Simulation summary

With DFT (r2SCAN), we obtain for SrMgPdSi2 in I-4m2 a V_zz at the Sr nucleus of 2.03 ×10²¹ V/m², a η_Q(Sr) of 0.00, an absolute value of the nuclear quadrupole coupling constant of strontium of 14.9 MHz, a Sr NQR frequency ν_NQR (highest line) of 2.49 MHz, a V_zz at the Mg nucleus of -0.34 ×10²¹ V/m² and a η_Q(Mg) of 0.00.